Calculated properties

## interstitial C at the asymmetric 64° grain boundary (8 -9 1 12)/(3 2 -5 -18) in hcp Ru, site ranked 9 of 106 from the most stable by a learned potential, 0.8 solute atoms per nm²
DFT-r2SCAN results
closest C-Ru approach: 1.97 Å
carbon solute charge by Bader partitioning: -0.79 e
atomic volume of the C solute (Voronoi): 10.4 Å^3